Simulation summary

Mg2Cu3S4Te (space group R3m), +3% uniaxial strain along [0001]
functional: GGA-PBEsol
electronic density of states near the Fermi level (within about 0.2 eV): 0.599 states/eV per atom
strain energy: 4.706 meV/atom
uniaxial normal stress (compression negative): 2.579 GPa

Ti$_3$MoIr$_2$ (space group Cmmm), under biaxial strain of -0.5% in the (001) plane
functional: r2SCAN meta-GGA
electronic density of states near the Fermi level (within about 0.2 eV): 0.387 states/eV per atom
strain energy: 0.958 meV/atom
⟨σ$_∥$⟩ (tension positive): -1.773 GPa

Zr$_2$VSi$_2$ (space group P4/mbm)
functional: HSE06 hybrid DFT
electronic density of states near the Fermi level (within about 0.2 eV): 0.362 states/eV per atom

RuCu$_8$ (space group I4/mmm), external pressure of 6 GPa
functional: HSE06 hybrid DFT
electronic density of states near the Fermi level (within about 0.2 eV): 0.380 states/eV per atom

Pt$_6$MgAl (space group Fm$\bar{3}$m)
functional: HSE06 hybrid DFT
electronic density of states near the Fermi level (within about 0.2 eV): 0.577 states/eV per atom

Ga$_3$AlN$_3$As (space group P3m1)
functional: HSE06 hybrid DFT
electronic density of states near the Fermi level (within about 0.2 eV): 0.058 states/eV per atom

Sr$_2$CuO$_2$F$_2$ (space group I4/mmm)
functional: GGA-PBEsol
electronic density of states near the Fermi level (within about 0.2 eV): 0.102 states/eV per atom

CaAgSn$_3$ (space group I4mm)
functional: r2SCAN meta-GGA
electronic density of states near the Fermi level (within about 0.2 eV): 0.295 states/eV per atom
single-crystal elastic constant C11: 43.38 GPa
single-crystal elastic constant C12: 58.39 GPa
single-crystal elastic constant C13: 45.16 GPa
single-crystal elastic constant C33: 72.21 GPa
single-crystal elastic constant C44: -17.62 GPa

D019 MoIr$_3$, under biaxial strain of +0.75% in the (0001) plane
functional: r2SCAN meta-GGA
electronic density of states near the Fermi level (within about 0.2 eV): 0.583 states/eV per atom
strain energy: 3.415 meV/atom
⟨σ$_∥$⟩ (tension positive): 5.119 GPa

Pt2CoAl3 (space group P4/mmm)
functional: r2SCAN+SOC
electronic density of states near the Fermi level (within about 0.2 eV): 0.442 states/eV per atom

TaNi$_2$Ga (space group P4/mmm), with the lattice vectors of VNi$_2$Ga
functional: GGA-PBEsol
electronic density of states near the Fermi level (within about 0.2 eV): 0.630 states/eV per atom
mean magnitude of the group velocity on the Fermi surface: 4.665 10⁵ m/s
direction-averaged Drude plasma frequency: 6.583 eV
basal-plane Drude plasma energy ħω_p: 6.880 eV
ω$_p$ ∥ c: 5.946 eV
orientationally averaged ρλ figure of merit: 6.671 10⁻¹⁶ Ω m²

ordered Mn$_2$Ga$_{0.5}$Al$_{0.5}$ (space group Cmmm), under biaxial strain of -1.2% in the (001) plane
functional: SCAN+rVV10
electronic density of states near the Fermi level (within about 0.2 eV): 0.995 states/eV per atom